Calculated properties

orthorhombic NbZnAl (#74) by r2SCAN -> stiffness coefficient c44 110 GPa, stiffness coefficient c55 118 GPa, stiffness coefficient c66 124 GPa
tetragonal In₄GeS₃ (#139) by HSE06 -> calculated band-gap energy (incl. SOC) 0.00 eV
Au6Ga2Al (P-62m) by r2SCAN -> density of electronic states at ε_F 0.28 per eV per atom
tetragonal Mg₃Rh₄Al (#123) by r2SCAN -> per-atom electron population of the occupied Rh(4d) states 8.8, occupied Rh 4d band center relative to the Fermi level -2.00 eV, per-atom electron population of the occupied Al(3p) states 2.1, occupied Al 3p band center relative to the Fermi level -3.65 eV